Simulation summary

Cd2Ca5Sr2Se3S6 [P-3m1]; HSE06 hybrid DFT; calculated E_g (direct): 2.30 eV
ThPtSn [F-43m]; HSE06 hybrid DFT; calculated E_g (direct): 1.24 eV; bandgap calculated with spin–orbit coupling (SOC): 0.97 eV